Calculations on Zn at the bcc Mo Σ11 (113)[1-10] symmetric tilt boundary (substituted for Mo where the boundary is most open, one solute atom per 0.99 nm² of grain boundary) with DFT-r2SCAN (remark: this method missed its lab check) yield an energy of the segregated solute minus that of the solute on a substitutional site in bulk Mo of -0.41 eV.